Calculated properties

amorphous InGaO_x (In/Ga = 2/1), In atom (bonded to 6 O; 2.89 Å from the defect) at interstitial H (charge -1; as a hydroxyl; nearest metals Ga at 2.4 Å, In at 2.5 Å, In at 2.7 Å, In at 2.9 Å and In at 3.0 Å) by r²SCAN (remark: such values missed their lab check, which had only other elements; a learned potential made the glass; the structure isn't a minimum in HSE06; it may ionize in a larger cell; metals trap two of the electrons, and in HSE06 such forms are almost never as stable as charge +1) → QCC C_Q for In-115 259 MHz, quadrupole asymmetry parameter η 0.27
amorphous InZnO_x (In/Zn = 5/1), In atom (bonded to 6 O; 3.39 Å from the defect) at interstitial H (charge -1; as H on metal; nearest metals In at 1.9 Å, In at 2.0 Å, In at 2.9 Å, In at 3.1 Å and In at 3.3 Å) by r²SCAN (remark: such values missed their lab check, which had only other elements; a learned potential made the glass; usually not the lowest form at this charge; includes a lasting rearrangement of the glass) → QCC C_Q for In-115 -146 MHz, quadrupole asymmetry parameter η 0.28